Computed values

According to PBEsol at r2SCAN's lattice, the C-C pair (C_O–C_O) in Hf1 O4 Zr1 (Pc) (polar orthorhombic phase, Hf and Zr in alternate (001) planes, charge +4, at a 4-fold site of O, C1 symmetry, local vibrational mode: the 3rd highest of 4) (remark: its lab check passed, but had no case like this; the structure may be metastable in r2SCAN) has a harmonic wavenumber ν̃ of 930 cm^-1.

According to r2SCAN-D4//ωB97X-D3(BJ), the dissociation of gaseous Mn(SiH3)(CO)5 into Mn(SiH3)(CO)4 and CO (remark: not checked against measurements) has a ΔE_diss(0 K) of 2.09 eV.

At the HSE06 on r2SCAN geometries level, a Zn atom (bonded to 3 O and 1 H; to 4 O without the defect; 1.68 Å from the defect) at an O vacancy with one H 2.1 Å away (charge -1; as H on metal; the missing O was bonded to 1 Ga and 2 Zn; the metals nearest to the vacant site are Ga at 1.4 Å, Zn at 1.7 Å, Zn at 1.7 Å, Zn at 2.9 Å and Ga at 3.2 Å) in gallium zinc oxide (amorphous, 1 Ga per 5 Zn) (remark: such values missed their lab check; a learned potential made the glass; metals trap two of the electrons, and in HSE06 such forms are almost never as stable as charge +1; the sign means little, as η is near 1) shows a C_Q (e²qQ/h) of ⁶⁷Zn of -21.4 MHz.

According to LAK on r2SCAN geometries, a Ga atom (bonded to 5 O; 2.75 Å from the defect) at an O vacancy (charge 0; the missing O was bonded to 3 Ga; nearest metals Ga at 1.4 Å, Ga at 1.7 Å, Ga at 2.8 Å, Ga at 3.1 Å and Ga at 3.3 Å) in indium gallium oxide (amorphous, 1 In per 5 Ga) (remark: such values missed their lab check; a learned potential made the glass; includes a lasting rearrangement of the glass) has a ⁷¹Ga quadrupole coupling constant (C_Q) of 9.4 MHz.

At the RPBE on r2SCAN+rVV10 geometries level, a shorted capacitor of polar (Pca21) Hf0.5Zr0.5O2 (001) between W(110) electrodes (8 cation planes thick, ordered alloy, bcc W strained to fit the film, abrupt single-domain model, polarization counted from cubic fluorite, with W in place of all the outermost cations and 1 O added for each outermost cation at its top interface, polarized toward the top interface) (remark: not checked against measurements) shows an Ez in the film (+z along the out-of-plane polarization) of -0.1 MV/cm.

At the HSE06 on r2SCAN geometries level, a Zn atom (bonded to 4 O; to 5 O without the defect; 2.12 Å from the defect) at an O vacancy (charge 0; the missing O was bonded to 2 Ga and 1 Zn; nearest metals Ga at 1.4 Å, Ga at 1.5 Å, Zn at 2.1 Å, Zn at 3.1 Å and Ga at 3.1 Å) in gallium zinc oxide (amorphous, 2 Ga per 1 Zn) (remark: such values missed their lab check; a learned potential made the glass) shows a C_Q (e²qQ/h) of ⁶⁷Zn of -21.0 MHz.

At the DFT (PBEsol) level, F segregated to the coincidence interface between Ir(111) and N-terminated wurtzite AlN(000-1) (one impurity atom per 0.77 nm², near-coincidence match of 4:3 surface cells, in-plane rotation 30°, misfit accommodated by straining AlN 1% and 1%) (remark: the same calculation in r2SCAN missed its lab check; an idealized interface, with no sites tried inside the AlN; a lower, rearranged form isn't counted; a lower, rearranged form on a fracture surface isn't counted; the fracture surfaces are metastable; includes a transfer of charge that parted faces wouldn't have) shows a Rice-Wang change in work of separation per solute atom, solute on the AlN fracture surface (negative if embrittling) of -0.77 eV.

According to DFT (r2SCAN), (V_N + Cl) near the interface of GaN(1-100) with overlying SiO2 (d_int = 0.5 Å (in GaN, from interface #1)) (remark: one site in one model; includes a wider rearrangement of the stack; not checked against measurements) has an energy released on binding a free Cl atom, with the defect in charge state +2 both before and after of 3.49 eV and a chlorine binding energy referenced to the isolated atom (Fermi energy at the center of the GaN bandgap, positive if favorable) of 3.12 eV.

At the hybrid DFT (HSE06) level, O_i near the Al2SiO5/GaN(0001) interface (1.3 Å into the GaN from interface 2, the N face, (000-1), of GaN against Al2SiO5, bonded to 4 Ga at charge +2, bonded to 3 Ga at charge -2) (remark: one site in one model; a metastable level; includes a wider rearrangement of the stack; this method missed its lab check; includes rebonding) shows an ET,vert(-1→-2) − EV(GaN) of 3.97 eV, a Franck-Condon relaxation energy in charge state -2 after the vertical transition from -1 of 1.57 eV, an ET,vert(-2→-1) − EV(GaN) of 0.98 eV, a Franck-Condon relaxation energy in charge state -1 after the vertical transition from -2 of 1.42 eV and a configuration coordinate displacement ΔQ for the -1/-2 transition of 3.1 amu^½ Å.

According to hybrid DFT (HSE06), the Ge-Na pair (Ge_Si–Na_i) in α-quartz SiO2 (P3221) (overall spin moment 1 μB when the defect charge is 0, 0 μB when it is -1, metastable arrangement when it is -1) (remark: one charge is never the lowest (negative U)) has a configuration coordinate displacement ΔQ for the 0/-1 transition of 3.23 amu^½ Å and a maximum atomic displacement between charge states 0 and -1 of 0.37 Å.

At the DFT (r2SCAN) level, Ho-doped m-Hf0.5Zr0.5O2 (P21/c), 12.5 cat% Ho, with 3.12% compensating O vacancies (stress-free, Hf14Zr14Ho4O62 SQS supercell, one configuration) shows an εr^S (static, mean) of 18.6, a smallest principal static relative permittivity, strain-clamped of 16.0, an intermediate principal static dielectric constant (strain-clamped) of 19.0 and a highest principal static relative permittivity at constant strain of 20.7.

At the LAK on r2SCAN geometries level, an O atom (bonded to 2 In and 2 Zn; 3.66 Å from the defect) at an O vacancy holding two H (charge 0; as two H on metals; the missing O was bonded to 3 In; nearest metals In at 2.0 Å, In at 2.1 Å, In at 2.2 Å, In at 3.3 Å and Zn at 3.3 Å) in indium zinc oxide (amorphous, 5 In per 1 Zn) (remark: such values missed their lab check; a learned potential made the glass) shows a nuclear quadrupole coupling constant C_Q of ¹⁷O of 3.13 MHz.

At the G₀W₀@r2SCAN + r2SCAN relaxation energies level, Li replacing Ge (Li_Ge) in alpha-quartz GeO2 (remark: an unsure finite-size correction; the host's gap may be too narrow; the carriers probably lie mostly on the host's atoms; not converged with the cell's size; not checked against measurements) shows a (−2/−3) charge transition level above the VBM of 4.84 eV.

At the HSE06-D3(BJ)//r2SCAN+rVV10 level, the ligand transfer F* + BCl3 → Cl* + BFCl2, which hands Cl to a top Sn atom (originally bonded to 6 F; already with 1 Cl in place of as many F) on SnF4 (001) surface (simulation cell with a 1.65 nm² cross-section parallel to the surface) (remark: not checked against measurements; the product has a lower form) shows an E_rxn, isolated reactants to isolated products of 1.09 eV and an E_des(product) of 0.59 eV.

According to DFT (r2SCAN), an O atom (bonded to 3 In and 1 Ga; 3.42 Å from the defect) at an O vacancy (charge +2; the missing O was bonded to 3 In; nearest metals In at 2.2 Å, In at 2.3 Å, In at 2.4 Å, Ga at 3.6 Å and Ga at 3.8 Å) in indium gallium oxide (amorphous, 3 In per 1 Ga) (remark: such values missed their lab check; a learned potential made the glass; includes a lasting rearrangement of the glass) has a nuclear quadrupole coupling constant C_Q of ¹⁷O of -2.37 MHz and an EFG asymmetry parameter η of 0.67.

At the LAK on r2SCAN geometries level, a Ga atom (bonded to 4 O; 3.90 Å from the defect) at an O vacancy holding two H (charge +2; as one H on metal and a hydroxyl; the missing O was bonded to 3 Ga and 1 Zn; nearest metals Ga at 1.8 Å, Ga at 2.0 Å, Ga at 2.4 Å, Zn at 2.7 Å and Ga at 3.5 Å) in amorphous InGaZnO_x (In/Ga/Zn molar ratio 1/4/1) (remark: such values missed their lab check; a learned potential made the glass) shows a ⁷¹Ga quadrupole coupling constant (C_Q) of 7.5 MHz.